| compound | symmetry | case | method | remark | surface energy [J/m2] |
|---|---|---|---|---|---|
| PdNi4 (110) | I4/mmm, tetragonal | 9.0 Å film | MEAM (force field) | - | 1.86 |
| Mg4ScZn5 (101) | P4/mmm, tetragonal | 12.8 Å film | LDA | doubtful: it includes the strain energy of another functional's geometry | 1.20 |
| Ru2NiCuAl4 (100) | I4mm, tetragonal | 4.0 Å film | PBEsol | - | 2.18 |
| Rb4SeTe | R-3m | (11-20) surface, 11.6 Å film | LDA | doubtful: it includes the strain energy of another functional's geometry | 0.29 |
| TaNi2Ga | Fm-3m | (110) surface, 10.4 Å film | LDA | doubtful: it includes the strain energy of another functional's geometry | 2.33 |
| K5H3F2 (100) | C2/m, monoclinic | 11.1 Å film | PBEsol+D3 | - | 0.56 |
| PtCu2 (101) | I4_1/amd, tetragonal | 10.9 Å film | PET-OMat-S (machine-learned potential) | - | 1.89 |
| LiC2HO2 (010) | P-1, triclinic | 14.1 Å film | r2SCAN | - | 0.34 |